[PBE] Fe4AuC2P (I4/mcm): formation energy = 0.43 eV/atom
[PBE+U] K6Cr2O7 (P21/c): formation energy = -1.93 eV/atom
[PBE+U] BaV3O8 (P21/m): formation energy = -2.64 eV/atom
[PBEsol] Na4Cd2CS2 (P4/mmm) (remark: doubtful: it includes the strain energy of another functional's geometry): formation energy = -0.04 eV/atom
[MACE-MPA-0 (machine-learned potential)] CdSn3Cu2O6 (P4mm) (remark: doubtful: it includes the strain energy of another functional's geometry): formation energy = -1.02 eV/atom
[PBE] NaBiSe2 (Fd-3m): formation energy = -0.73 eV/atom
[PET-MAD-S 1.6 (machine-learned potential)] CaZrRh2In10 (Pmmm): formation energy = -0.45 eV/atom
[PBEsol] Tl3ClBr2 (P-6m2): formation energy = -0.90 eV/atom